Al2Fe3Si3 (#2), Mo dopant on an Al site (Mo(Al)) (13-fold site), on 1 of 8 sublattice sites / DFT-r2SCAN (remark: doubtful: the result may have an error that comes from the set-up or the analysis) / average distance from the dopant site to its 13 nearest neighbors: 2.681 Å